Calculated properties

LC-ωPBE-D3(BJ)/SMD//B3LYP-D4 run on Zr(OH)3-OZr(OH)3 + NH2OH(aq) (Zr–O cleavage, attack via the etchant's O, ZrO2 cluster model), pathway other than the lowest located, new ligand first coordinates at the metal center, 3 additional waters treated explicitly, 1 molar etchant (remark: this method missed its lab check; the metal has fewer neighbors than in many solids, so may react far more easily than its film; the metal may hold too few waters; ωB97M-V's barriers on metals are below measured ones; forms with a further bridge, which can be much lower, were left out) finished: Gibbs energy barrier at 25 °C (largest rise from the reactants or any minimum reached first) = 72.8 kJ/mol
LC-ωPBE-D3(BJ)/SMD//B3LYP-D4 run on the aqueous cleavage of the Ga-As bond of Ga(OH)2(H2O)-AsH2 (a cluster model of GaAs) by acid hydrolysis with H3O⁺, 3 further explicit waters, etchant at 1 mol/L, hydrolysis (remark: this method missed its lab check; the metal has fewer neighbors than in many solids, so may react far more easily than its film; the metal may hold too few waters; ωB97M-V's barriers on metals are below measured ones) finished: Gibbs energy barrier at 25 °C (largest rise from the reactants or any minimum reached first) = 55.6 kJ/mol, log10 of the Eyring rate per bond in s⁻¹ (25 °C, 1 mol/L of etchant) = 3.1
DLPNO-CCSD(T)/CBS//B3LYP-D4 plus ωB97M-V/SMD solvation run on hydrolysis in liquid water of the Si–C linkage of a SiF3-CH3 cluster representing a low-dielectric-constant organosilicate, in pure water, 4 extra waters treated explicitly, associative pathway other than the most favorable one found (remark: this method missed its lab check) finished: Gibbs energy barrier at 25 °C (largest rise from the reactants or any minimum reached first) = 168.3 kJ/mol
DLPNO-CCSD(T)/CBS//B3LYP-D4 plus ωB97M-V/SMD solvation run on Si–N bond cleavage by F⁻ in the silicon nitride cluster model Si(NH2)F2-NH2 in aqueous solution, 1 M etchant, 3 more waters treated explicitly, associative channel (remark: this method missed its lab check; ωB97M-V's Si-N barriers are far below those from measured etch rates) finished: Gibbs energy barrier at 25 °C (largest rise from the reactants or any minimum reached first) = 61.5 kJ/mol, log10 of the Eyring rate per bond in s⁻¹ (25 °C, 1 mol/L of etchant) = 2.0
ωB97M-V/SMD//B3LYP-D4 run on the aqueous cleavage of the Si-N bond of Si(NH2)3-NHSi(CH3)3 (a cluster model of SiCN) by water (helped by H3PO4), 3 further explicit waters, etchant at 1 mol/L, a second alternative to the lowest path found, associative path (remark: this method missed its lab check; ωB97M-V's Si-N barriers are far below those from measured etch rates) finished: Gibbs energy barrier at 25 °C (largest rise from the reactants or any minimum reached first) = 91.9 kJ/mol
LC-ωPBE-D3(BJ)/SMD//B3LYP-D4 run on aqueous-phase silicon–oxygen bond cleavage by OH⁻ in hydrogen silsesquioxane modeled as the SiH(OH)2–OSiH3 cluster, 1 M etchant, 3 more waters treated explicitly, associative channel (remark: this method missed its lab check) finished: Gibbs energy barrier at 25 °C (largest rise from the reactants or any minimum reached first) = 54.3 kJ/mol, log10 of the Eyring rate per bond in s⁻¹ (25 °C, 1 mol/L of etchant) = 3.3
r²SCAN-D4/SMD//B3LYP-D4 run on the aqueous cleavage of the Si-Cl bond of SiH2(SiH3)-Cl (a cluster model of silicon after a halogen's etch) by water (helped by HF), 3 further explicit waters, etchant at 1 mol/L, an alternative to the lowest path found, direct path with no adduct (remark: this method missed its lab check) finished: Gibbs energy barrier at 25 °C (largest rise from the reactants or any minimum reached first) = 43.3 kJ/mol
ωB97M-V/C-PCM//B3LYP-D4 run on Ge–Ge bond-breaking reaction between OH⁻ and GeH(SiH3)2-GeH3, a cluster model for SiGe, in water, 1 M etchant, +3 explicit H2O, direct reaction, no adduct formed (remark: this method missed its lab check; ωB97M-V's barriers for Ge and SiGe are far above those from measured etch rates) finished: Gibbs energy barrier at 25 °C (largest rise from the reactants or any minimum reached first) = 105.9 kJ/mol, log10 of the Eyring rate per bond in s⁻¹ (25 °C, 1 mol/L of etchant) = -5.8
r²SCAN-D4/SMD//B3LYP-D4 run on the aqueous cleavage of the Si-N bond of Si(OH)3-NHSiH3 (a cluster model of silicon nitride) by HF with HCl, 3 further explicit waters, etchant at 1 mol/L, its parts already together, associative path (remark: this method missed its lab check; ωB97M-V's Si-N barriers are far below those from measured etch rates) finished: Gibbs energy barrier at 25 °C (largest rise from the reactants or any minimum reached first) = 21.7 kJ/mol, log10 of the Eyring rate per bond in s⁻¹ (25 °C, 1 mol/L of preassociated etchant) = 9.0
PBE0-D3(BJ)/SMD//B3LYP-D4 run on aqueous-phase hydrolytic Si–F bond scission facilitated by HF in the Si(SiH3)3–F cluster representing a halogen-etched Si surface, microsolvated by 3 extra waters, 1 mol/L etchant, direct reaction without forming an adduct, not the most favorable path found (remark: this method missed its lab check) finished: Gibbs energy barrier at 25 °C (largest rise from the reactants or any minimum reached first) = 78.5 kJ/mol
PBE0-D3(BJ)/SMD//B3LYP-D4 run on the aqueous cleavage of the Ge-Te bond of GeH2(OH)-TeGeH3 (a cluster model of GeTe) by acid hydrolysis with H3O⁺, 3 further explicit waters, etchant at 1 mol/L, direct path with no adduct (remark: this method missed its lab check; probably too high, as the hydronium must stay beside the bond) finished: Gibbs energy barrier at 25 °C (largest rise from the reactants or any minimum reached first) = 101.3 kJ/mol, log10 of the Eyring rate per bond in s⁻¹ (25 °C, 1 mol/L of etchant) = -4.9
ωB97M-V/SMD//B3LYP-D4 run on Si-Si scission by OH⁻(aq) (Si model cluster: SiH2(OH)-SiH2OH), with 3 extra explicit water molecules and 1 M etchant, via an associative route other than the lowest route identified (remark: this method missed its lab check) finished: Gibbs energy barrier at 25 °C (largest rise from the reactants or any minimum reached first) = 49.4 kJ/mol
r²SCAN-D4/SMD//B3LYP-D4 run on the aqueous cleavage of the Si-H bond of Si(GeH3)(SiH3)2-H (a cluster model of SiGe) by HF, 3 further explicit waters, etchant at 1 mol/L, associative path (remark: this method missed its lab check) finished: Gibbs energy barrier at 25 °C (largest rise from the reactants or any minimum reached first) = 78.4 kJ/mol, log10 of the Eyring rate per bond in s⁻¹ (25 °C, 1 mol/L of etchant) = -0.9
PBE0-D3(BJ)/SMD//B3LYP-D4 run on the aqueous cleavage of the In-O bond of In(OH)2(H2O)-OGa(OH)2(H2O) (a cluster model of an oxide of In, Ga, Zn or Sn, such as IGZO or ITO) by HF with H3O⁺, 3 further explicit waters, etchant at 1 mol/L, its parts already together, an alternative to the lowest path found, a path on which the metal first binds the new group (remark: this method missed its lab check; the metal has fewer neighbors than in many solids, so may react far more easily than its film; the metal may hold too few waters; ωB97M-V's barriers on metals are below measured ones; forms with a further bridge, which can be much lower, were left out) finished: Gibbs energy barrier at 25 °C (largest rise from the reactants or any minimum reached first) = 47.1 kJ/mol
PBE0-D3(BJ)/SMD//B3LYP-D4 run on the aqueous cleavage of the Si-N bond of Si(NH2)3-NH2 (a cluster model of silicon nitride) by HF with HCl, 3 further explicit waters, etchant at 1 mol/L, its parts already together, an alternative to the lowest path found, associative path (remark: this method missed its lab check; ωB97M-V's Si-N barriers are far below those from measured etch rates) finished: Gibbs energy barrier at 25 °C (largest rise from the reactants or any minimum reached first) = 41.2 kJ/mol
ωB97M-V/SMD//B3LYP-D4 run on H3PO4-mediated hydrolytic Ge–Ge scission of GeH2(GeH3)-GeH3, a cluster model for germanium, in water, 1 M etchant, +3 explicit H2O, direct reaction, no adduct formed (remark: this method missed its lab check; ωB97M-V's barriers for Ge and SiGe are far above those from measured etch rates) finished: Gibbs energy barrier at 25 °C (largest rise from the reactants or any minimum reached first) = 178.0 kJ/mol, log10 of the Eyring rate per bond in s⁻¹ (25 °C, 1 mol/L of etchant) = -18.4, log10 of the second-order Eyring rate constant per bond in L mol⁻¹ s⁻¹ (25 °C, dilute limit) = -18.4
ωB97M-V/SMD//B3LYP-D4 run on oxidation of the Si-H bond in the SiGe cluster model Si(GeH3)2(OH)-H by aqueous peracetic acid, stepwise oxidation mechanism, 3 additional explicit waters, etchant concentration 1 mol/L (remark: this method missed its lab check) finished: Gibbs energy barrier at 25 °C (largest rise from the reactants or any minimum reached first) = 101.7 kJ/mol, log10 of the Eyring rate per bond in s⁻¹ (25 °C, 1 mol/L of etchant) = -5.0, log10 of the second-order Eyring rate constant per bond in L mol⁻¹ s⁻¹ (25 °C, dilute limit) = -5.0
ωB97M-V/C-PCM//B3LYP-D4 run on silicon nitride Si-N hydrolysis (aqueous, H2PO4⁻-assisted, cluster model Si(NH2)2F-NHSiH3), with 3 extra explicit water molecules and 1 M etchant, via an associative route other than the lowest route identified (remark: this method missed its lab check; ωB97M-V's Si-N barriers are far below those from measured etch rates) finished: Gibbs energy barrier at 25 °C (largest rise from the reactants or any minimum reached first) = 61.3 kJ/mol
PBE0-D3(BJ)/SMD//B3LYP-D4 run on OH⁻-induced splitting of Ge(SiH3)2(OH)-SiH3 (SiGe model cluster) at its Ge–Si bond under aqueous conditions, 1 M etchant, +3 explicit H2O, direct reaction, no adduct formed (remark: this method missed its lab check; ωB97M-V's barriers for Ge and SiGe are far above those from measured etch rates) finished: Gibbs energy barrier at 25 °C (largest rise from the reactants or any minimum reached first) = 92.4 kJ/mol, log10 of the Eyring rate per bond in s⁻¹ (25 °C, 1 mol/L of etchant) = -3.4
LC-ωPBE-D3(BJ)/SMD//B3LYP-D4 run on Si–N bond cleavage by aqueous NH2O⁻ in the silicon nitride cluster model Si(NH2)3-N(SiH3)2, 1 M etchant, 3 more waters treated explicitly, associative channel (remark: this method missed its lab check; ωB97M-V's Si-N barriers are far below those from measured etch rates) finished: Gibbs energy barrier at 25 °C (largest rise from the reactants or any minimum reached first) = 97.0 kJ/mol, log10 of the Eyring rate per bond in s⁻¹ (25 °C, 1 mol/L of etchant) = -4.2
ωB97M-V/SMD//B3LYP-D4 run on wet-etch step in which aqueous HF and H3O⁺ together break the Ge-O bond of the SiGe oxide model Ge(OH)2F-OSiH3, associative alternative to the most favorable pathway found, 1 M etchant as a preformed complex, 3 added explicit waters (remark: this method missed its lab check) finished: Gibbs energy barrier at 25 °C (largest rise from the reactants or any minimum reached first) = 40.2 kJ/mol
PBE0-D3(BJ)/SMD//B3LYP-D4 run on cleavage by aqueous H3PO4 of the P–O bond in the PSG cluster model PO(OH)2-OSi(OH)3, 3 further explicit waters, etchant at 1 mol/L, an alternative to the lowest path found, dissociative path (remark: this method missed its lab check; rough, as a constrained structure stands in for a saddle) finished: Gibbs energy barrier at 25 °C (largest rise from the reactants or any minimum reached first) = 158.4 kJ/mol
r²SCAN-D4/SMD//B3LYP-D4 run on cleavage by aqueous HF of the Si–O bond in the PSG cluster model Si(OH)3-OPO(OH)2, with 3 extra explicit water molecules and 1 M etchant, via an associative route other than the lowest route identified (remark: this method missed its lab check) finished: Gibbs energy barrier at 25 °C (largest rise from the reactants or any minimum reached first) = 40.7 kJ/mol
ωB97M-V/SMD//B3LYP-D4 run on OH⁻-induced splitting of Sn(OH)3-OSn(OH)3 (SnO2 model cluster) at its Sn–O bond under aqueous conditions, extra explicit H2O: 6, etchant: 1 mol/L, reaction type: hydrolysis (remark: this method missed its lab check; rough, as its top isn't a saddle; the metal has fewer neighbors than in many solids, so may react far more easily than its film; the metal may hold too few waters; ωB97M-V's barriers on metals are below measured ones; forms with a further bridge, which can be much lower, were left out) finished: Gibbs energy barrier at 25 °C (largest rise from the reactants or any minimum reached first) = 36.8 kJ/mol, log10 of the Eyring rate per bond in s⁻¹ (25 °C, 1 mol/L of etchant) = 6.3
ωB97M-V/SMD//B3LYP-D4 run on the aqueous oxidation of the Ge-H bond of Ge(SiH3)2F-H (a cluster model of SiGe) by H2O2, 3 further explicit waters, etchant at 1 mol/L, a second alternative to the lowest path found, multistep oxidation (remark: this method missed its lab check; rough, as a constrained structure stands in for a saddle; a closed shell was kept, though an open one is lower; probably too high, as this functional overestimates saddles with a long O-O bond; ωB97M-V's barriers for Ge and SiGe are far above those from measured etch rates) finished: Gibbs energy barrier at 25 °C (largest rise from the reactants or any minimum reached first) = 167.5 kJ/mol
ωB97M-V/C-PCM//B3LYP-D4 run on the aqueous cleavage of the Y-O bond of Y(OH)2(H2O)-OSi(OH)3 (a cluster model of a silicate of Y) by HCl, 3 further explicit waters, etchant at 1 mol/L, its parts already together, a path on which the metal first binds the new group (remark: this method missed its lab check; the metal has fewer neighbors than in many solids, so may react far more easily than its film; the metal may hold too few waters; ωB97M-V's barriers on metals are below measured ones; forms with a further bridge, which can be much lower, were left out) finished: Gibbs energy barrier at 25 °C (largest rise from the reactants or any minimum reached first) = 42.0 kJ/mol, log10 of the Eyring rate per bond in s⁻¹ (25 °C, 1 mol/L of preassociated etchant) = 5.4
ωB97M-V/C-PCM//B3LYP-D4 run on breaking of the Ge–F bond in Ge(OH)3-F by aqueous OH⁻, with 3 extra explicit water molecules and 1 M etchant, via an associative route other than the lowest route identified (remark: this method missed its lab check) finished: Gibbs energy barrier at 25 °C (largest rise from the reactants or any minimum reached first) = 30.3 kJ/mol
ωB97M-V/C-PCM//B3LYP-D4 run on F⁻ attack on a Ge(OH)2F-SiH3 cluster representing SiGe with Ge–Si bond rupture in aqueous medium, 1 M etchant, 3 more waters treated explicitly, associative channel (remark: this method missed its lab check; B3LYP-D4 and ωB97M-V disagree, so the saddle may be misplaced; ωB97M-V's barriers for Ge and SiGe are far above those from measured etch rates) finished: Gibbs energy barrier at 25 °C (largest rise from the reactants or any minimum reached first) = 149.4 kJ/mol, log10 of the Eyring rate per bond in s⁻¹ (25 °C, 1 mol/L of etchant) = -13.4
LC-ωPBE-D3(BJ)/SMD//B3LYP-D4 run on the aqueous oxidation of the Ge-Si bond of GeH(GeH3)2-SiH3 (a cluster model of SiGe) by HO2⁻, 3 further explicit waters, etchant at 1 mol/L, an alternative to the lowest path found, multistep oxidation (remark: this method missed its lab check; ωB97M-V's barriers for Ge and SiGe are far above those from measured etch rates) finished: Gibbs energy barrier at 25 °C (largest rise from the reactants or any minimum reached first) = 76.1 kJ/mol
LC-ωPBE-D3(BJ)/SMD//B3LYP-D4 run on the aqueous cleavage of the Si-N bond of SiF3-N(SiH3)2 (a cluster model of silicon nitride) by HF with H3O⁺, 3 further explicit waters, etchant at 1 mol/L, its parts already together, associative path (remark: this method missed its lab check; ωB97M-V's Si-N barriers are far below those from measured etch rates) finished: Gibbs energy barrier at 25 °C (largest rise from the reactants or any minimum reached first) = 50.5 kJ/mol, log10 of the Eyring rate per bond in s⁻¹ (25 °C, 1 mol/L of preassociated etchant) = 3.9
PBE0-D3(BJ)/SMD//B3LYP-D4 run on breaking of the Si–F bond in Si(OH)2F-F by aqueous OH⁻, with 3 extra explicit water molecules and 1 M etchant, via an associative route other than the lowest route identified (remark: this method missed its lab check) finished: Gibbs energy barrier at 25 °C (largest rise from the reactants or any minimum reached first) = 59.6 kJ/mol
ωB97M-V/C-PCM//B3LYP-D4 run on aqueous cleavage of the Si-Si bond of Si(SiH3)(CH3)(OH)-SiH3 (a cluster model of silicon with carbon) by HF, 1 M etchant, 3 more waters treated explicitly, associative channel (remark: this method missed its lab check) finished: Gibbs energy barrier at 25 °C (largest rise from the reactants or any minimum reached first) = 95.6 kJ/mol, log10 of the Eyring rate per bond in s⁻¹ (25 °C, 1 mol/L of etchant) = -4.0